Simulation summary

When the (100) face of Zr2IrPtSi2 (Pmn21) (5.8 Å film) is calculated with HSE06, the density of states N(E) averaged over approximately E_F ± 0.2 eV is 0.566 states/eV per atom.

We ran GAM on the (100) face of NiZrGeAs (P4/nmm) (5.6 Å film) and found that its density of states N(E) averaged over approximately E_F ± 0.2 eV is 0.957 states/eV per atom.

When a thin film exposing the (110) face of Zr3NbPd2 (about 10 Å thick ({110} on the underlying cubic axes), with Cu for the outermost Pd) is calculated with HISS, the density of states N(E) averaged over approximately E_F ± 0.2 eV is 0.994 states/eV per atom.

When the (100) face of Hf6C3N2O (C2/m) (20.5 Å film) is calculated with PBEsol, the density of states N(E) averaged over approximately E_F ± 0.2 eV is 0.247 states/eV per atom.

We ran HSEsol on the (11-20) surface of SrIrNiZn (R3m) (6.3 Å film) and found that its density of states N(E) averaged over approximately E_F ± 0.2 eV is 0.431 states/eV per atom.

We ran PBEsol on the (110) face of Ta8Co (I4/mmm) (6.8 Å film) and found that its density of states N(E) averaged over approximately E_F ± 0.2 eV is 1.146 states/eV per atom.

We ran optB88-vdW on the (001) face of HfTaGe (P4/nmm) (7.4 Å film) and found that its density of states N(E) averaged over approximately E_F ± 0.2 eV is 1.409 states/eV per atom.

We ran HSE06 on the (110) face of Ru2PtNiAl4 (P4mm) (6.4 Å film) (remark: doubtful) and found that its density of states N(E) averaged over approximately E_F ± 0.2 eV is 0.248 states/eV per atom.